First-principles data

As4SiS8 (F-43m) | r²SCAN | static relative permittivity: 27.7
ZrSrO3 (R-3, #148) | GGA-PBEsol | static relative permittivity: 14.2 [experimental value: ZrSrO3 (Pnma): static permittivity = 30 (ceramic, at 11 GHz)]
CuNa4KO2Se (P4/mmm, #123), +3% uniaxial deformation along [001] | GGA-PBEsol | static relative permittivity: 8.8
ordered Ba0.5Ca0.5BiO2I (Amm2, #38) | GGA-PBEsol | static relative permittivity: 15.5